{"compound": "adsorbate-free Ir(111)", "system": "C atom (bonded to F and 2 C, and to Ir of the surface; one of 2 alike) of intact adsorbed hexafluorobutadiene, adsorption density 0.98 nm⁻²", "method": "r2SCAN+rVV10", "r(C-F) [angstrom]": 1.37, "shortest C–C bond [angstrom]": 1.51, "largest bond length d(C–C) [angstrom]": 1.53, "length of the C-Ir bond to the substrate [angstrom]": 2.11, "height relative to the topmost heavy atom of the surface before adsorption [angstrom]": 2.0}